Compound & Space group & System & Theory & Result & experiment \\
\hline
scheelite lanthanum niobate & - & (001) face, slab thickness = 11.7 Å & DFT (LDA) & EA 3.44 eV & - \\
orthorhombic thallium iodide & - & 2D sheet, thickness of 3 layers & DFT (LDA) & calculated minimum direct band gap 2.044 eV & bulk TlI (Cmcm): band gap = 2.8 eV \\
ordered Mg0.25Cd0.75S0.25Se0.75 & R3m & - & DFT-PBEsol & bulk elastic modulus 53 GPa & - \\
ordered W0.5Mo0.5Te2 & - & 2D sheet & optB88-vdW & N(E) within ~0.4 eV of E_F 0.244 states/eV per atom & - \\
Ag1 In1 & P3m1 & (11-20) face, slab thickness = 9.4 Å & DFT-PBEsol & E_surf 0.55 J m⁻² & - \\
AlSb & - & (110) film, about 8 Å thick, with As for the outermost Sb & DFT-PBEsol & N(E) within ~0.2 eV of E_F 0.257 states/eV per atom & - \\
In1 O7 Sc1 Si2 & C2 & neutral Sc_i defect, 33-atom cell, chemical potentials of the pure elements & DFT-PBE & E_form 1.06 eV & - \\
In1 O4 Sc1 Zn1 & R3m & (11-20) face, slab thickness = 5.2 Å & MACE-MPA-0 (machine-learned potential) & E_surf 1.05 J m⁻² & - \\
Na2H6SeSO10 & P1 & Hg substituting for Na (site 1 of 2), 1 in 4 & r2SCAN+rVV10 & net spin magnetization integrated over the cell 1 Bohr magnetons; largest atomic spin magnetic moment 0.262 Bohr magnetons & - \\
N2 Ta1 W1 & P3m1 & - & DFT (LDA) & average volume per atom 12.1 Å³ per atom & - \\
ordered Hg0.5Zn0.5Se & P63mc & (10-10) face, slab thickness = 7.2 Å & DFT-PBEsol & VBM depth below vacuum 5.35 eV & - \\
AgF2 (silver(II) fluoride) & P21/c & 2D sheet, 1-layer & PBE+D3(BJ) & mean nearest-neighbour distance 2.099 angstrom; height difference Δz between the highest and lowest atoms 1.837 angstrom; b-axis lattice constant 5.983 angstrom & - \\